DFT results

| Compound | Space group | System | Method | Remark | Result |
|---|---|---|---|---|---|
| gallium mononitride | P6$_3$mc | primary knock-on nitrogen atom, wurtzite phase, primary knock-on atom with 4 Ga nearest neighbors, 192-atom simulation cell, T = 0 K, initial velocity along [0.11 0.08 -0.19 -1], 10° from the vector to a nearest neighbor, aimed 0.3 Å wide of the Ga atom 1.9 Å ahead, one 32.6 eV recoil event | r2SCAN molecular dynamics | - | PKA displacement at t = 2.66 fs 0.55 Å; PKA displacement at t = 3.74 fs 0.74 Å; PKA displacement at t = 5.52 fs 0.93 Å; PKA displacement at t = 7.79 fs 0.90 Å; PKA displacement at t = 11.63 fs 0.79 Å; PKA displacement at t = 17.06 fs 1.04 Å |
| In-Ga-Zn oxide (amorphous, 3:1:1 metal atomic ratio) | - | O atom (bonded to 3 In and 1 Ga at 1.86 to 2.32 Å), defect-free quenched configuration #8 | r²SCAN | such values missed their lab check; a learned potential made the glass | ¹⁷O quadrupole coupling C_Q (eQV_zz/h) -2.97 MHz; asymmetry parameter η of the electric field gradient tensor 0.35 |